Computed values

HSE06 ΔSCF on r2SCAN+rVV10 geometries predicts that a Si atom (bonded to H and 3 C) of intact adsorbed SiHMe3 on amorphous Al2O3 surface with F at an areal density of 7.2 atoms/nm² (0.90 nm⁻² coverage) (remark: not checked against measurements; one small patch, and a learned potential made the glass; the surface is metastable, as it has a lower form) has a core-level Si 2p3/2 binding-energy shift (relative to Si bonded to H and 3 C in gaseous SiHMe3) of 1.06 eV. r2SCAN ΔSCF on r2SCAN+rVV10 geometries gives a Si atom (bonded to 3 C and Cl) of intact adsorbed SiMe3Cl on fluorinated wurtzite ZnO(10-10), with 11.9 F per nm² (coverage 0.75 per nm²) (remark: not checked against measurements; the surface is metastable, as it has a lower form; at best metastable, as a reacted form is lower; a bond of the surface opens) a Si 2p3/2 photoelectron line shift in binding energy, with Si coordinated to 3 C and one Cl in TMCS vapor set to zero of 0.91 eV, a Si 2p3/2 ΔEi, initial-state part, relative to Si bonded to 3 C and Cl in gaseous TMCS of 1.78 eV and a final-state (screening) part of the Si 2p3/2 shift relative to Si bonded to 3 C and Cl in gaseous SiMe3Cl of -0.87 eV.